Computed values

rhombohedral Al2GaInO6 in R3, at 2.5 GPa by PBEsol (remark: without LO-TO splitting) => maximum zone-center phonon frequency (no LO-TO splitting) 696 1/cm
monoclinic GeO4Sn in C2/m by SevenNet-0 (machine-learned potential) => E_f -1.46 eV/atom
rhombohedral Te2Ti in R3m by rev-vdW-DF2 (remark: doubtful) => D(E) averaged from about 0.2 eV below to about 0.2 eV above EF 0.538 states/eV per atom
tetragonal Hg5S4Te in I-4m2, ε_biax = +1% in the (100) plane by r2SCAN => elastic strain energy 1.240 meV per atom, average in-plane normal stress (+ tensile, − compressive) 0.736 GPa